* LiAuI4 (space group P2_1/c): r²SCAN+rVV10 rms displacement of I along the a axis at 298 K 0.146 Å, b-axis RMS displacement of I at 298 K 0.164 Å, square root of the c-axis mean-square displacement (MSD) of I at 298 K 0.150 Å
* KNa2AuO2 (space group Pnnm): r²SCAN rms displacement of K along the a axis at 298 K 0.130 Å, b-axis RMS displacement of K at 298 K 0.171 Å, square root of the c-axis mean-square displacement (MSD) of K at 298 K 0.119 Å, rms displacement of Na along the a axis at 298 K 0.138 Å, b-axis RMS displacement of Na at 298 K 0.144 Å, square root of the c-axis mean-square displacement (MSD) of Na at 298 K 0.118 Å
* Mg2Sn2AsP3 (space group C2): r²SCAN+rVV10 rms displacement of Mg along the a axis at 298 K 0.118 Å, b-axis RMS displacement of Mg at 298 K 0.113 Å, square root of the c-axis mean-square displacement (MSD) of Mg at 298 K 0.115 Å, rms displacement of Sn along the a axis at 298 K 0.096 Å, b-axis RMS displacement of Sn at 298 K 0.101 Å, square root of the c-axis mean-square displacement (MSD) of Sn at 298 K 0.101 Å
* Rb3PS4 (space group Pnma): r²SCAN+rVV10 rms displacement of S along the a axis at 298 K 0.144 Å, b-axis RMS displacement of S at 298 K 0.163 Å, square root of the c-axis mean-square displacement (MSD) of S at 298 K 0.147 Å
* K4CdP2 (space group R-3m): r²SCAN+rVV10 square root of the c-axis mean-square displacement (MSD) of K at 298 K 0.202 Å, rms thermal displacement of K atoms normal to the c axis at 298 K 0.161 Å, square root of the c-axis mean-square displacement (MSD) of Cd at 298 K 0.129 Å, rms thermal displacement of Cd atoms normal to the c axis at 298 K 0.152 Å, square root of the c-axis mean-square displacement (MSD) of P at 298 K 0.131 Å, rms thermal displacement of P atoms normal to the c axis at 298 K 0.152 Å
* Na5Tm4Si4O16F (space group I-4): r²SCAN square root of the c-axis mean-square displacement (MSD) of Na at 298 K 0.152 Å, rms thermal displacement of Na atoms normal to the c axis at 298 K 0.101 Å, square root of the c-axis mean-square displacement (MSD) of Tm at 298 K 0.067 Å, rms thermal displacement of Tm atoms normal to the c axis at 298 K 0.063 Å, square root of the c-axis mean-square displacement (MSD) of Si at 298 K 0.060 Å, rms thermal displacement of Si atoms normal to the c axis at 298 K 0.065 Å
* monoclinic K3NaCr2O8: r²SCAN rms displacement of Cr along the a axis at 298 K 0.105 Å, b-axis RMS displacement of Cr at 298 K 0.105 Å, square root of the c-axis mean-square displacement (MSD) of Cr at 298 K 0.099 Å, rms displacement of O along the a axis at 298 K 0.167 Å, b-axis RMS displacement of O at 298 K 0.153 Å, square root of the c-axis mean-square displacement (MSD) of O at 298 K 0.161 Å
* YCrTiO5 (space group Pbam): r²SCAN+U rms displacement of Y along the a axis at 298 K 0.071 Å, b-axis RMS displacement of Y at 298 K 0.061 Å, square root of the c-axis mean-square displacement (MSD) of Y at 298 K 0.066 Å, rms displacement of Cr along the a axis at 298 K 0.062 Å, b-axis RMS displacement of Cr at 298 K 0.055 Å, square root of the c-axis mean-square displacement (MSD) of Cr at 298 K 0.054 Å
* Ba3Te2S (space group P-3m1): r²SCAN+rVV10 square root of the c-axis mean-square displacement (MSD) of Ba at 298 K 0.108 Å, rms thermal displacement of Ba atoms normal to the c axis at 298 K 0.106 Å, square root of the c-axis mean-square displacement (MSD) of Te at 298 K 0.107 Å, rms thermal displacement of Te atoms normal to the c axis at 298 K 0.109 Å, square root of the c-axis mean-square displacement (MSD) of S at 298 K 0.114 Å, rms thermal displacement of S atoms normal to the c axis at 298 K 0.111 Å
* BaRuCl6 (space group C2/c): r²SCAN+rVV10 rms displacement of Ba along the a axis at 298 K 0.138 Å, b-axis RMS displacement of Ba at 298 K 0.138 Å, square root of the c-axis mean-square displacement (MSD) of Ba at 298 K 0.126 Å, rms displacement of Ru along the a axis at 298 K 0.127 Å, b-axis RMS displacement of Ru at 298 K 0.130 Å, square root of the c-axis mean-square displacement (MSD) of Ru at 298 K 0.121 Å
* epsilon1-Cu3Ge (space group Pmmn): r²SCAN rms displacement of Cu along the a axis at 298 K 0.091 Å, b-axis RMS displacement of Cu at 298 K 0.097 Å, square root of the c-axis mean-square displacement (MSD) of Cu at 298 K 0.095 Å, rms displacement of Ge along the a axis at 298 K 0.077 Å, b-axis RMS displacement of Ge at 298 K 0.082 Å, square root of the c-axis mean-square displacement (MSD) of Ge at 298 K 0.087 Å
* Dy3NiGaSe7 (space group P63): r²SCAN square root of the c-axis mean-square displacement (MSD) of Se at 298 K 0.093 Å, rms thermal displacement of Se atoms normal to the c axis at 298 K 0.095 Å
* GdOs2CP (space group Cmcm): r²SCAN rms displacement of C along the a axis at 298 K 0.077 Å, b-axis RMS displacement of C at 298 K 0.062 Å, square root of the c-axis mean-square displacement (MSD) of C at 298 K 0.074 Å, rms displacement of P along the a axis at 298 K 0.064 Å, b-axis RMS displacement of P at 298 K 0.065 Å, square root of the c-axis mean-square displacement (MSD) of P at 298 K 0.063 Å
* BaErCuSe3 (space group Cmcm): r²SCAN+rVV10 rms displacement of Ba along the a axis at 298 K 0.086 Å, b-axis RMS displacement of Ba at 298 K 0.101 Å, square root of the c-axis mean-square displacement (MSD) of Ba at 298 K 0.127 Å, rms displacement of Er along the a axis at 298 K 0.085 Å, b-axis RMS displacement of Er at 298 K 0.095 Å, square root of the c-axis mean-square displacement (MSD) of Er at 298 K 0.084 Å
* Ca5SnSe6 (space group C2/m): r²SCAN+rVV10 rms displacement of Se along the a axis at 298 K 0.095 Å, b-axis RMS displacement of Se at 298 K 0.096 Å, square root of the c-axis mean-square displacement (MSD) of Se at 298 K 0.096 Å
* NiInF6 (space group P-1): r²SCAN+U rms displacement of Ni along the a axis at 298 K 0.082 Å, b-axis RMS displacement of Ni at 298 K 0.083 Å, square root of the c-axis mean-square displacement (MSD) of Ni at 298 K 0.079 Å, rms displacement of In along the a axis at 298 K 0.090 Å, b-axis RMS displacement of In at 298 K 0.091 Å, square root of the c-axis mean-square displacement (MSD) of In at 298 K 0.085 Å
* SrZnPdF6 (space group P312): r²SCAN square root of the c-axis mean-square displacement (MSD) of F at 298 K 0.149 Å, rms thermal displacement of F atoms normal to the c axis at 298 K 0.131 Å
* Rb2SnSi3O9 (space group P63/m): r²SCAN square root of the c-axis mean-square displacement (MSD) of O at 298 K 0.106 Å, rms thermal displacement of O atoms normal to the c axis at 298 K 0.096 Å
* PtGeS (space group Pca21): r²SCAN rms displacement of S along the a axis at 298 K 0.063 Å, b-axis RMS displacement of S at 298 K 0.063 Å, square root of the c-axis mean-square displacement (MSD) of S at 298 K 0.064 Å
* NbRhSi (space group Pnma): r²SCAN rms displacement of Si along the a axis at 298 K 0.062 Å, b-axis RMS displacement of Si at 298 K 0.059 Å, square root of the c-axis mean-square displacement (MSD) of Si at 298 K 0.063 Å
* wurtzite ZnTe (space group P63mc): r²SCAN+rVV10 square root of the c-axis mean-square displacement (MSD) of Zn at 298 K 0.120 Å, rms thermal displacement of Zn atoms normal to the c axis at 298 K 0.123 Å, square root of the c-axis mean-square displacement (MSD) of Te at 298 K 0.101 Å, rms thermal displacement of Te atoms normal to the c axis at 298 K 0.106 Å
* α-NaCuPO4: r²SCAN rms displacement of P along the a axis at 298 K 0.071 Å, b-axis RMS displacement of P at 298 K 0.089 Å, square root of the c-axis mean-square displacement (MSD) of P at 298 K 0.073 Å, rms displacement of O along the a axis at 298 K 0.091 Å, b-axis RMS displacement of O at 298 K 0.112 Å, square root of the c-axis mean-square displacement (MSD) of O at 298 K 0.099 Å
* TiGeSi (space group Cmcm): r²SCAN rms displacement of Ti along the a axis at 298 K 0.060 Å, b-axis RMS displacement of Ti at 298 K 0.064 Å, square root of the c-axis mean-square displacement (MSD) of Ti at 298 K 0.061 Å, rms displacement of Ge along the a axis at 298 K 0.067 Å, b-axis RMS displacement of Ge at 298 K 0.088 Å, square root of the c-axis mean-square displacement (MSD) of Ge at 298 K 0.060 Å
* NaNd3GeS7 (space group P6_3): r²SCAN square root of the c-axis mean-square displacement (MSD) of Na at 298 K 0.097 Å, rms thermal displacement of Na atoms normal to the c axis at 298 K 0.098 Å, square root of the c-axis mean-square displacement (MSD) of Nd at 298 K 0.090 Å, rms thermal displacement of Nd atoms normal to the c axis at 298 K 0.085 Å, square root of the c-axis mean-square displacement (MSD) of Ge at 298 K 0.074 Å, rms thermal displacement of Ge atoms normal to the c axis at 298 K 0.088 Å
* CsErZnSe3 (space group Cmcm): r²SCAN+rVV10 rms displacement of Zn along the a axis at 298 K 0.113 Å, b-axis RMS displacement of Zn at 298 K 0.130 Å, square root of the c-axis mean-square displacement (MSD) of Zn at 298 K 0.099 Å, rms displacement of Se along the a axis at 298 K 0.100 Å, b-axis RMS displacement of Se at 298 K 0.110 Å, square root of the c-axis mean-square displacement (MSD) of Se at 298 K 0.099 Å
* Sr3Mn2TiO9 (space group P-3m1): r²SCAN+U square root of the c-axis mean-square displacement (MSD) of Sr at 298 K 0.072 Å, rms thermal displacement of Sr atoms normal to the c axis at 298 K 0.072 Å, square root of the c-axis mean-square displacement (MSD) of Mn at 298 K 0.050 Å, rms thermal displacement of Mn atoms normal to the c axis at 298 K 0.049 Å, square root of the c-axis mean-square displacement (MSD) of Ti at 298 K 0.057 Å, rms thermal displacement of Ti atoms normal to the c axis at 298 K 0.057 Å
* AgCu2SbSe4 (space group I-42m): r²SCAN square root of the c-axis mean-square displacement (MSD) of Se at 298 K 0.131 Å, rms thermal displacement of Se atoms normal to the c axis at 298 K 0.122 Å
* CoCrWO6 (space group P4_2nm): r²SCAN+U square root of the c-axis mean-square displacement (MSD) of O at 298 K 0.061 Å, rms thermal displacement of O atoms normal to the c axis at 298 K 0.069 Å
* NiFeO(PO4) (space group Pnma): r²SCAN+U rms displacement of Ni along the a axis at 298 K 0.075 Å, b-axis RMS displacement of Ni at 298 K 0.065 Å, square root of the c-axis mean-square displacement (MSD) of Ni at 298 K 0.067 Å, rms displacement of Fe along the a axis at 298 K 0.068 Å, b-axis RMS displacement of Fe at 298 K 0.062 Å, square root of the c-axis mean-square displacement (MSD) of Fe at 298 K 0.080 Å
* Na2MoBr6 (space group R-3): r²SCAN+U+rVV10 square root of the c-axis mean-square displacement (MSD) of Na at 298 K 0.261 Å, rms thermal displacement of Na atoms normal to the c axis at 298 K 0.162 Å, square root of the c-axis mean-square displacement (MSD) of Mo at 298 K 0.144 Å, rms thermal displacement of Mo atoms normal to the c axis at 298 K 0.131 Å, square root of the c-axis mean-square displacement (MSD) of Br at 298 K 0.166 Å, rms thermal displacement of Br atoms normal to the c axis at 298 K 0.162 Å
* YInO3 (space group P63cm): r²SCAN square root of the c-axis mean-square displacement (MSD) of Y at 298 K 0.068 Å, rms thermal displacement of Y atoms normal to the c axis at 298 K 0.063 Å, square root of the c-axis mean-square displacement (MSD) of In at 298 K 0.059 Å, rms thermal displacement of In atoms normal to the c axis at 298 K 0.068 Å, square root of the c-axis mean-square displacement (MSD) of O at 298 K 0.075 Å, rms thermal displacement of O atoms normal to the c axis at 298 K 0.078 Å
* PbB4O7 (space group Pmn2_1): r²SCAN rms displacement of Pb along the a axis at 298 K 0.077 Å, b-axis RMS displacement of Pb at 298 K 0.095 Å, square root of the c-axis mean-square displacement (MSD) of Pb at 298 K 0.080 Å, rms displacement of B along the a axis at 298 K 0.059 Å, b-axis RMS displacement of B at 298 K 0.059 Å, square root of the c-axis mean-square displacement (MSD) of B at 298 K 0.059 Å